formula	space group	case	measured	functional	result
WV2Re2Al	Imm2	1 + 1 superlattice	-	PBEsol+DMFT	largest lasting moment of a d shell in the paramagnet 0.137 μB; largest instantaneous moment of a d shell 1.791 μB; mass enhancement of the quasiparticles 1.119
La2BaO2	I4/mmm	-	-	HSE	computed band gap 0.00 eV
SiGeS2Se2	C2/m	m/n superlattice, m = 2, n = 2	-	rev-vdW-DF2	volume 26.7 Å³ per atom
CdO (cadmium oxide)	Fm-3m	-	optical gap 2.5 eV	sX-LDA	computed band gap 0.90 eV